{"formula": "alpha-B", "sg": "R-3m", "xc": "vdW-DF-C09", "theoretical E_gap [eV]": 1.49, "experiment": "B (phase not stated): band gap 1.5 eV (0 K)"}